Simulation summary

At the LAK ΔSCF on r²SCAN geometries level, a Ga atom (with a share of the trapped electrons; neighbours O at 1.84, 1.86 and 1.94 Å; nearest metal In at 2.76 Å; 1.69 Å from the defect) at an O vacancy (charge 0; the missing O was bonded to 2 In, 1 Ga and 1 Zn; nearest metals In at 1.4 Å, Ga at 1.7 Å, In at 2.5 Å, Zn at 2.6 Å and In at 3.5 Å) in amorphous 10:1:1 indium-gallium-zinc oxide (remark: not checked against measurements; a learned potential made the glass) shows a Ga 2p core-level shift (CLS) from the mean Ga binding energy in the pristine film of -0.66 eV.
At the LAK ΔSCF on r²SCAN geometries level, a Ga atom (neighbours O at 1.95, 1.95, 1.96 and 1.99 Å; H at 1.69 Å; nearest metal Ga at 2.67 Å; 1.69 Å from the defect) at an O vacancy with one H 2.0 Å away (charge -1; as H on metal; the missing O was bonded to 2 Ga and 2 Zn; the metals nearest to the vacant site are Ga at 1.5 Å, Zn at 1.6 Å, Ga at 2.0 Å, Zn at 2.7 Å and Zn at 2.8 Å) in amorphous Ga-Zn oxide (Ga:Zn = 2:1) (remark: not checked against measurements; a learned potential made the glass; metals trap two of the electrons; without the cell's charged background, about 0.2 eV higher per unit of positive charge) shows a Ga 2p core-level shift (CLS) from the mean Ga binding energy in the pristine film of -0.44 eV.
At the PBEsol ΔSCF on HSE06 geometries level, a Ga atom (bonded to 4 O at 1.81 to 1.95 Å; 3.4 Å from the defect's centre; 3.6 Å into the amorphous InGaZnO4 from the interface) at an O vacancy with 2 N in place of 2 O beside it (charge 0; 1.0 Å into the amorphous InGaZnO4 from the interface) in a stack of a-SiO2/a-InGaZnO4 stack (remark: atoms' shifts narrowly missed their lab check; one small model of the interface; includes a wider rearrangement of the stack) shows a Ga 2p CLS vs. mean BE inside defect-free a-InGaZnO4 of -0.03 eV, a Ga 2p binding energy shift due to initial-state effects, relative to the line averaged over the interior of the amorphous InGaZnO4 before the defect is introduced of -0.04 eV and a screening contribution to the Ga 2p binding-energy shift with respect to the average inside the a-InGaZnO4 without the defect of 0.01 eV.
According to HSE06 ΔSCF, a Ga atom (bonded to 3 N at 2.00 to 2.01 Å; 0.0 Å from the defect's centre; 0.7 Å into the GaN from the interface) at a Ga dangling bond (backed by three N) (charge 0; spin moment 1 μB; 0.7 Å into the GaN from the interface) in a stack of SiO2 film on the GaN(1-100) substrate (remark: atoms' shifts narrowly missed their lab check; one small model of the interface; the mean of any spin-split line) has a Ga 2p chemical shift relative to the same atom in the absence of the defect of 0.11 eV.